Computed values

## La3SiN (space group Pnma)
DFT-r2SCAN results
density ρ: 6.03 g/cc
energy relative to competing phases: 22 meV per atom
crystal binding energy relative to isolated atoms: 5.21 eV per atom
DOS at the Fermi level: 0.82 per eV per atom

## BaB4O7 (space group Pnma)
DFT-r2SCAN results
density ρ: 4.55 g/cc
energy relative to competing phases: -13 meV per atom
crystal binding energy relative to isolated atoms: 6.70 eV per atom
observed: BaB4O7 (monoclinic, P21/c): density 3.57 g/cm³ (single crystal)

## cubic B6Cs2H6 (space group #225)
DFT-r2SCAN results
density ρ: 2.55 g/cc
energy relative to competing phases: 28 meV per atom
crystal binding energy relative to isolated atoms: 4.12 eV per atom

## ZrCoBi (space group F-43m)
r2SCAN+rVV10 results
density ρ: 10.19 g/cc
energy relative to competing phases: -93 meV per atom
crystal binding energy relative to isolated atoms: 4.94 eV per atom

## tetragonal barium sulfate (space group #141)
DFT-r2SCAN results
density ρ: 4.48 g/cc
energy relative to competing phases: 38 meV per atom
crystal binding energy relative to isolated atoms: 5.14 eV per atom
observed: BaSO4 (Pnma): density 4.49 g/cm³ (298 K), cohesive energy 2929 kJ/mol (298 K, enthalpy of atomisation at 298.15 K)

## Pd3Pb2Te2 (space group Pmmn)
r2SCAN+rVV10 results
density ρ: 9.89 g/cc
energy relative to competing phases: 7 meV per atom
crystal binding energy relative to isolated atoms: 3.88 eV per atom
DOS at the Fermi level: 0.23 per eV per atom
observed: density 9.9 g/cm³ (pašavaite, directly measured, synthetic)

## orthorhombic GeRa2S4 (space group #62)
r2SCAN+rVV10 results
density ρ: 5.49 g/cc
energy relative to competing phases: -30 meV per atom
crystal binding energy relative to isolated atoms: 4.50 eV per atom

## tetragonal SiTe4Zn2 (space group #82)
r2SCAN+rVV10 results
density ρ: 5.46 g/cc
energy relative to competing phases: 14 meV per atom
crystal binding energy relative to isolated atoms: 2.93 eV per atom

## monoclinic barium strontium zinc phosphide Ba2SrZn2P4 (space group #12)
LAK results
density ρ: 4.44 g/cc
energy relative to competing phases: 12 meV per atom

## orthorhombic tetracalcium aluminoferrite (space group #46)
DFT-r2SCAN results
density ρ: 3.75 g/cc
energy relative to competing phases: 7 meV per atom
crystal binding energy relative to isolated atoms: 5.82 eV per atom
observed: density 3.76 g/cm³ (brownmillerite, given as specific gravity)

## orthorhombic niobium nickel arsenide NbNiAs (space group #62)
r2SCAN+rVV10 results
density ρ: 8.96 g/cc
energy relative to competing phases: -25 meV per atom
crystal binding energy relative to isolated atoms: 5.52 eV per atom
DOS at the Fermi level: 0.15 per eV per atom

## tetragonal nickel tantalum oxide NiTaO4 (space group #109)
r2SCAN+U results
density ρ: 7.83 g/cc
energy relative to competing phases: 90 meV per atom